GaSn₂Bi [R3m, #160]; r2SCAN+rVV10; formation energy 0.02 eV per atom
CoTaTe5 [Cmcm]; r2SCAN+rVV10; spin polarisation of the current, negative for the minority spin 0.00 %; root-mean-square Fermi velocity 4.52 10⁵ m/s; lowest plasma frequency of any direction 1.98 eV; resistivity times mean free path 28.3 10⁻¹⁶ Ω m²; resistivity times mean free path, along the best axis 15.4 10⁻¹⁶ Ω m²; resistivity times mean free path, along the worst axis 53.8 10⁻¹⁶ Ω m²
MgZnTe₂ [P4̄m2, #115]; HSE06; calculated least direct gap 2.55 eV; calculated band gap with spin-orbit coupling 2.25 eV
VAl12 [Im-3]; r2SCAN; density 2.92 g/cm³; energy above competing phases 35 meV/atom; cohesive energy 3.74 eV/atom; states at Fermi level 0.43 per eV per atom